{"compound": "bare C54-TiSi2(001)", "system": "surface Si atom (bonded to Si and 4 Ti, and to B of the adsorbate; 0.2 Å below the adsorbate-free surface's top heavy atom) beside intact adsorbed BMe3, coverage 0.64 per nm²", "method": "r²SCAN+rVV10", "remark": "the thin slab distorts; the surface is metastable, as it has a lower form; a bond of the surface opens", "silicon–silicon bond length [Å]": 2.37, "minimum Si–Ti bond length [Å]": 2.52, "distance from Si to its farthest bonded Ti neighbor [Å]": 2.80, "bond length between surface Si and adsorbate B [Å]": 2.15}